[HSE06 on r2SCAN geometries] a-InGaZnO4 model prepared by cooling at 270 K/ps, In atom (bonded to 5 O; 3.90 Å from the defect) at interstitial H (charge +1; as a hydroxyl; nearest metals Zn at 2.5 Å, In at 2.8 Å, In at 2.8 Å, Ga at 3.0 Å and In at 3.1 Å) (remark: such values missed their lab check, which had only other elements; a learned potential made the glass): ¹¹⁵In NMR quadrupolar coupling parameter C_Q = -231 MHz
[RPBE at r2SCAN's lattice] low quartz (SiO2), O self-interstitial, C1-symmetric defect with net charge +1: bond length r(O–O) in the defect center = 1.357 Å